ZnAuTi4C2 (P-6m2), Al_Zn center, substitution level 1/4 | r2SCAN | density of states within about 0.4 eV of the Fermi level: 0.614 states/eV per atom